Simulation summary

formula & space group & functional & remark & ΔH$_{mix}$ relative to PbO$_{2}$ (P42/mnm) and SiO$_{2}$ (P42/mnm) [meV atom⁻¹] \\
\hline
PbSi3O8 & Immm & PET-OMAD-S (machine-learned potential) & doubtful: the cell and its end members may not have kept one structure & 199.6 \\